Computed values

r²SCAN+rVV10 with HSE06 band edges gives ZnTe(110) [F-43m] on a LiCl(100) [Fm-3m] substrate a valence band offset Ev(ZnTe) − Ev(LiCl) of 2.44 eV and a conduction band offset Ec(ZnTe) − Ec(LiCl) of -3.42 eV.